aqueous-phase scission of the silicon–oxygen bond in SiF$_3$-OSi(OH)$_3$ (a molecular model for SiO$_2$) by H$_2$O$_2$ (whose oxygen–oxygen bond stays intact), with 3 extra explicit water molecules and 1 M etchant, via an associative route by ωB97M-V/SMD//B3LYP-D4 (remark: this method missed its lab check) => Int3 adduct free energy vs. free reactants (25 °C) 39.7 kJ/mol, Gibbs energy ΔG of the fourth TS (silicon–oxygen bond cleavage and hydrogen transfer) relative to the separate reactants at 25 °C 56.1 kJ/mol, ΔG(separated reactants → product complex) at 25 °C 49.1 kJ/mol
H interstitial near the interface of pseudomorphic In$_{0.5}$Ga$_{0.5}$P with GaAs(001), 4.2 Å inside GaAs from interface 1, neighbours 1 As + 1 Ga (charge +1) and 1 Ga (charge -1) by TASK (remark: one site in one model; a metastable level in HSE06; the same calculation in HSE06 missed its lab check) => +1/0 trap level above the GaAs valence band edge 1.19 eV
bare monoclinic HfO2(-111), Cl atom (in Cl3Si; bonded to Si) of the adsorbed product of the step SiCl3* → SiCl2* + Cl* (earlier: Si2Cl6 dissociates at its bond to SiCl3; SiCl3 = trichlorosilyl), coverage 0.76 per nm² by r2SCAN+rVV10 (remark: the product may have lower forms) => Cl-Si bond distance 2.07 Å, z − z(top heavy atom of the adsorbate-free surface) 3.4 Å
Ir deposition on an Ir(100) substrate by thermal ALD with sequential exposures to Ir(C5H7O2)(CO)$_2$ and N$_2$H$_4$, doses: 10 Pa for 2 s then 100 Pa for 10 s, with 5 s purges, acac: acetylacetonate by a mean-field microkinetic model on rev-vdW-DF2 (worse than guessing on published processes) (remark: this model missed its lab check; the model has no sink for the precursor's carbon, so any that stays limits growth; no growth of Ir; that may be false, as this functional puts deposition too far uphill) => net Ir loading per cycle at T = 300 °C 0.087 atoms/nm²